Computed values

With r2SCAN, we obtain for the (010) Ca2RuO4 surface (Pbca) (top layer O, then Ca) a perpendicular relaxation of the outermost oxygen atoms away from the slab's central plane of -0.06 angstrom.